LaY2Pt (space group Cmcm)
functional: r²SCAN
shortest Y–Pt bond length: 2.89 Å
shortest La–Pt bond length: 3.03 Å

ZrTi3Se8 (space group R-3m)
functional: r2SCAN+rVV10
shortest Ti–Se bond length: 2.56 Å
shortest Zr–Se bond length: 2.66 Å

thallium samarium actinium selenide Tl3SmAc2Se6 (space group C2/m)
functional: r2SCAN+rVV10
shortest Sm–Se bond length: 2.94 Å
shortest Ac–Se bond length: 3.10 Å
shortest Tl–Se bond length: 3.30 Å

Ca4BiNTe (space group Cmcm)
functional: r2SCAN+rVV10
shortest Ca–N bond length: 2.39 Å
shortest Ca–Bi bond length: 3.21 Å
shortest Ca–Te bond length: 3.26 Å

ZnTeF6 (space group R-3)
functional: r²SCAN
shortest Zn–F bond length: 2.02 Å
shortest Te–F bond length: 2.08 Å

La-Pt-Cu-Ga compound LaPtCuGa2 (space group P4/nmm)
functional: r²SCAN
shortest Cu–Ga bond length: 2.48 Å
shortest Pt–Ga bond length: 2.50 Å
shortest La–Cu bond length: 3.30 Å

Hf-Rh-Cu-Al compound Hf3Rh2CuAl3 (space group P-62m)
functional: r²SCAN
shortest Cu–Al bond length: 2.48 Å
shortest Rh–Al bond length: 2.71 Å
shortest Hf–Rh bond length: 2.75 Å

Ca-Ag-Sn compound Ca3Ag4Sn4 (space group Immm)
functional: r²SCAN
shortest Ag–Sn bond length: 2.74 Å
shortest Ca–Sn bond length: 3.30 Å
shortest Ca–Ag bond length: 3.35 Å

NaHfO(AsO4) (space group C2/c)
functional: r²SCAN
shortest As–O bond length: 1.69 Å
shortest Hf–O bond length: 1.99 Å
shortest Na–O bond length: 2.24 Å

titanium molybdenum germanide Ti2MoGe (space group P4/mmm)
functional: r²SCAN
shortest Ti–Ge bond length: 2.72 Å
shortest Ti–Mo bond length: 2.72 Å

RbIBrF (space group R3m)
functional: r2SCAN+rVV10
shortest I–F bond length: 2.21 Å
shortest I–Br bond length: 2.62 Å
shortest Rb–F bond length: 2.77 Å

C36H29N3O8 (space group P1)
functional: r2SCAN+rVV10
shortest C–H bond length: 1.08 Å
shortest C–N bond length: 1.15 Å
shortest C–O bond length: 1.21 Å
shortest C–C bond length: 1.38 Å

Mg-Zr-Pd compound MgZr4Pd (space group P4/mmm)
functional: r²SCAN
shortest Zr–Pd bond length: 2.91 Å
shortest Zr–Zr bond length: 3.12 Å
shortest Mg–Zr bond length: 3.16 Å

TlBa2FeO5 (space group Cmc21)
functional: r2SCAN+U
shortest Fe–O bond length: 1.84 Å
shortest Tl–O bond length: 2.17 Å
shortest Ba–O bond length: 2.66 Å

Na4CaP6O18 (space group C2/c)
functional: r²SCAN
shortest P–O bond length: 1.48 Å
shortest Ca–O bond length: 2.34 Å
shortest Na–O bond length: 2.35 Å

Na2Sc2Sb2O (space group I4/mmm)
functional: r²SCAN
shortest Sc–O bond length: 2.20 Å
shortest Na–O bond length: 2.89 Å
shortest Sc–Sb bond length: 3.00 Å

rubidium indium neptunium chloride Rb2InNpCl6 (space group P21/c)
functional: r2SCAN+U
shortest Np–Cl bond length: 2.75 Å
shortest In–Cl bond length: 3.12 Å
shortest Rb–Cl bond length: 3.28 Å

ZnTe5 (space group Cmmm)
functional: r2SCAN+rVV10
shortest Zn–Te bond length: 2.83 Å
shortest Te–Te bond length: 3.01 Å

bismuth palladium oxide Bi2PdO4 (space group I4cm)
functional: r²SCAN
shortest Pd–O bond length: 2.02 Å
shortest Bi–O bond length: 2.20 Å

Pt-Ag-Zn compound PtAg2Zn3 (space group Cmmm)
functional: r²SCAN
shortest Pt–Zn bond length: 2.59 Å
shortest Ag–Zn bond length: 2.69 Å

thallium manganese neptunium selenide Tl3Mn2NpSe6 (space group C2/m)
functional: r2SCAN+rVV10
shortest Mn–Se bond length: 2.67 Å
shortest Np–Se bond length: 2.81 Å
shortest Tl–Se bond length: 3.19 Å

Mg-Zn-Ga compound Mg4Zn2Ga (space group R-3m)
functional: r²SCAN
shortest Mg–Zn bond length: 2.75 Å
shortest Mg–Ga bond length: 2.85 Å

Y3Fe2Ge4 (space group C2/m)
functional: r²SCAN
shortest Fe–Ge bond length: 2.38 Å
shortest Y–Ge bond length: 2.96 Å

V2RhPt (space group Cmmm)
functional: r²SCAN
shortest V–Pt bond length: 2.69 Å
shortest V–Rh bond length: 2.69 Å